Calculated properties

* Sc6TeSe4 (C2/m): HSE06 ΔHf -1.48 eV atom⁻¹